Computed values

Within hybrid DFT (HSE06), tetragonal Ba2SrCr2O6 [I4/mmm] is found to have a theoretical energy band gap of 2.0 eV. In experiments on BaGe2 (orthorhombic, Pnma), the band gap is 1.0 eV. Within hybrid DFT (HSE06), cubic BaGe2 [P4332] is found to have a theoretical energy band gap of 0.5 eV. orthorhombic LaSnBi [Cmcm] was studied in r²SCAN+rVV10, where its theoretical energy band gap equals 0.0 eV. Measurements on CsYHgSe3 (Cmcm) find a band gap of 2.54 eV (orthorhombic, single crystal, (001) face, measured on (001) crystal face). Within r²SCAN+rVV10, CsYHgSe3 [Cmcm] is found to have a theoretical energy band gap of 1.8 eV. Within hybrid DFT (HSE06), monoclinic CuMn3(PO4)4 [Pm] is found to have a theoretical energy band gap of 0.0 eV. triclinic Rb2Cu2NiCl6 [P-1] was studied in r²SCAN+U+rVV10, where its theoretical energy band gap equals 1.6 eV. Within DFT (r2SCAN), SrLaPtAu [Amm2] is found to have a theoretical energy band gap of 0.0 eV. Within r²SCAN+rVV10, monoclinic Ba5SnS6 [C2/m] is found to have a theoretical energy band gap of 2.1 eV.